First-principles data

diamond cubic Si in Fd-3m, vacancy of Si, net spin 0 μB at charge 0 and 1 μB at charge -1
functional: r2SCAN
remark: the spin is unsure
configuration-coordinate difference ΔQ between the q = 0 and q = -1 equilibrium geometries: 2.57 amu^½ Å
maximum displacement of any atom between the q = 0 and q = -1 geometries: 0.19 Å

monoclinic HfO2 in P21/c, Sr on Hf's site, net spin 0 μB at charge 0 and 1 μB at charge -1, in a metastable form at charge -1
functional: HSE06
remark: one charge is never the lowest (negative U)
configuration-coordinate difference ΔQ between the q = 0 and q = -1 equilibrium geometries: 6.72 amu^½ Å
maximum displacement of any atom between the q = 0 and q = -1 geometries: 1.10 Å

β-Si3N4 in P63/m, Si on N's site next to a vacancy of N, on the N site with 3 Si neighbours at a mean 1.73 Å and the N site with 3 Si neighbours at a mean 1.74 Å, net spin 0 μB at charge 0 and 1 μB at charge -1, in a metastable form at charge -1
functional: HISS
remark: one charge is never the lowest (negative U)
configuration-coordinate difference ΔQ between the q = 0 and q = -1 equilibrium geometries: 1.63 amu^½ Å
maximum displacement of any atom between the q = 0 and q = -1 geometries: 0.18 Å

4H-silicon carbide, Ca_Si, Si(k) site, total magnetization 1 μ_B (q = +1) and 2 μ_B (q = 0)
functional: r2SCAN
remark: the spin is unsure; may be a broken-symmetry spin state
configuration-coordinate difference ΔQ between the q = +1 and q = 0 equilibrium geometries: 0.71 amu^½ Å
maximum displacement of any atom between the q = +1 and q = 0 geometries: 0.07 Å

wurtzite gallium nitride, H_i-V_Ga pair, net magnetization 2 μB (q = 0), 1 μB (q = -1)
functional: HISS
remark: the spin is unsure
configuration-coordinate difference ΔQ between the q = 0 and q = -1 equilibrium geometries: 1.89 amu^½ Å
maximum displacement of any atom between the q = 0 and q = -1 geometries: 0.14 Å